First-principles data

Calculations on a (0001)-oriented hexagonal Mo₂Ni₃Si surface [P6₃/mmc] with learned potential, on a structure that it relaxed and DFT didn't yield an adsorption energy of N by a learned potential, on a structure that it relaxed and DFT didn't of -0.88 eV, an adsorption energy of O by a learned potential, on a structure that it relaxed and DFT didn't of -0.82 eV and an adsorption energy of N less that of O by a learned potential, on a structure that it relaxed and DFT didn't of -0.06 eV.
With learned potential, on a structure that it relaxed and DFT didn't, we obtain for a (210)-oriented monoclinic NOY₄ surface [P2₁/m] an adsorption energy of N by a learned potential, on a structure that it relaxed and DFT didn't of -3.79 eV.
Calculations on a (0001)-oriented hexagonal Os₃Sm₂Zn surface [P6₃/mmc] (slab: large) with learned potential, on a structure that it relaxed and DFT didn't yield an adsorption energy of N by a learned potential, on a structure that it relaxed and DFT didn't of -1.28 eV, an adsorption energy of O by a learned potential, on a structure that it relaxed and DFT didn't of -1.16 eV and an adsorption energy of N less that of O by a learned potential, on a structure that it relaxed and DFT didn't of -0.13 eV.
Calculations on a (001)-oriented orthorhombic O₃SmTi surface with learned potential, on a structure that it relaxed and DFT didn't yield an adsorption energy of N by a learned potential, on a structure that it relaxed and DFT didn't of -1.34 eV.